DFT results

According to r2SCAN meta-GGA, a slab model of the (10-10) surface of Mo2Zn (t_film ≈ 12 Å, surface ∥ parent {211}_cubic, outermost Mo → W) has a work function of 4.1 eV.

At the PBEsol+DMFT level, tetragonal K2MnCl4Br2 [I4/mmm, no. 139] shows a largest local d moment surviving at long times in the paramagnet of 3.301 Bohr magnetons and a maximum short-time (τ = 0) d-shell moment of 3.509 Bohr magnetons.

At the SevenNet-0 (machine-learned potential) level, the D022 NbAl3(100) surface (9.6 Å thick layer) shows a surface energy of 1.5 J/m^2.

At the AM05 level, the tetragonal SrLa4Ag5(110) surface [P4/mmm, no. 123] (5.3 Å thick layer) (remark: doubtful: it includes the strain energy of another functional's geometry) shows a surface energy of 0.9 J/m^2.

At the HSE12s level, the (11-20) surface of BaTiH4 [R-3m] (6.9 Å film) shows a theoretical bandgap energy of 0.0 eV.

According to HISS, Hf4Mn2Fe5Co [C2/m] has a density of states within about 0.4 eV of the Fermi energy of 0.282 states/eV per atom, a spin polarization near the Fermi level of 20.34 % and a largest local magnetic moment (spin contribution) of 3.379 Bohr magnetons.

According to BLYP, neutral antisite Rh on the La sublattice (Rh(La)) (9-fold site) in tetragonal La8RhGe5 [I-4, no. 82] (simulation box of 28 atoms) has a density of states within about 0.4 eV of the Fermi energy of 0.677 states/eV per atom.

According to mBEEF, Lu at the Zr position (Lu(Zr)) in cubic MgZrF6 (1 of 4 replaced) has a M_tot per cell of 1 Bohr magnetons and a largest local magnetic moment (spin contribution) of 0.103 Bohr magnetons.

At the GGA-PBEsol level, a slab model of the (100) surface of Ti2In5 (thickness ≈ 10 Å, Ga substituted for the outermost In) shows a ⟨dNN⟩ of 2.814 Å, a thickness d from the bottommost to the topmost atom of 8.621 Å and a first-neighbor distance from a substitutional site to the film's host atoms of 2.657 Å.

According to GGA-PBEsol, K2HfF6 [P-62m] has an elastic modulus C44 of 18.11 GPa, a Hill-averaged Poisson ratio of 0.302, a polycrystalline longitudinal sound velocity of 4.260 km s⁻¹, a transverse sound velocity vt of the polycrystalline aggregate of 2.270 km s⁻¹ and a Debye temperature ΘD from the average sound velocity of 316.4 K.

At the GGA-PBEsol level, tetragonal Cs5HF4 [I4/m, no. 87] (remark: doubtful) shows a hole conductivity effective mass (directional harmonic mean) of 1.579 m₀.

At the GGA-PBEsol level, the (100) surface of YTi2Ga2 [I4/mmm] (8.0 Å film) shows a net magnetic moment μ of 0.4 Bohr magnetons per atom.

At the HSE06 hybrid DFT level, a slab model of the (11-20) surface of TiAgIn (thickness ≈ 9 Å, Hg substituted for the outermost Ag) shows a work function of 4.5 eV.

According to DFT-LDA, a 2D form of monoclinic HfPtS3Se [Pm, no. 6] (number of layers: 2) has a cleaving energy of 0.3 J/m^2.

According to GGA-PBEsol, monoclinic Ca2Cu2Sn [C2/c, no. 15] has a cell volume per atom of 21 A^3/atom.

According to r2SCAN meta-GGA, orthorhombic Ca2MnO3 [Immm, no. 71] has a length of lattice vector a of 3.298 Å, a b lattice parameter of 4.710 Å, a unit cell dimension c of 9.846 Å, a D_calc of 3.976 g cm⁻³, a ⟨dNN⟩ of 2.289 Å and an average distance from Mn to its 6 nearest neighbors of 2.293 Å.

According to HSE06 hybrid DFT, the orthorhombic Ta11W(010) surface [Cmmm, no. 65] (13.9 Å thick layer) (remark: doubtful: it includes the strain energy of another functional's geometry) has a surface energy of 2.7 J/m^2.

At the EAM (force field) level, the (100) surface of Ti2Ni2Al [P4/mbm] (6.7 Å film) shows a surface energy of 1.4 J/m^2.

At the GGA-PBEsol level, the (010) surface of Ag2In2GeO6 [C2/m] (9.5 Å film) shows an EA of 4.3 eV.

According to HSE06 hybrid DFT, Ag at the Rh position (Ag(Rh)) in hexagonal Sc3Rh2In3 [P-62m, no. 189] (1 of 6 replaced) has a density of states within about 0.4 eV of the Fermi energy of 0.457 states/eV per atom.

According to r2SCAN meta-GGA, LuO2 [C2/m] has a theoretical bandgap energy of 4.3 eV.

At the HSE06 hybrid DFT level, Ni at the Ir position (Ni(Ir)) (next to 3 Al and 6 Th) in trigonal ThIrAl [P31m, no. 157] (1 of 9 replaced) shows a density of states within about 0.4 eV of the Fermi energy of 0.485 states/eV per atom.

According to HSE06 hybrid DFT, monoclinic CuAgCdSnSe4 [C2, no. 5] has a theoretical bandgap energy of 0.6 eV.

According to GGA-PBEsol, Mg at the Au position (Mg(Au)) in tetragonal TiAu2 [I4/mmm, no. 139] (5.56% Mg-doped) has a density of states within about 0.4 eV of the Fermi energy of 0.780 states/eV per atom, a spin polarization near the Fermi level of 22.95 %, a M_tot per cell of 3.56 Bohr magnetons and a largest local magnetic moment (spin contribution) of 0.359 Bohr magnetons.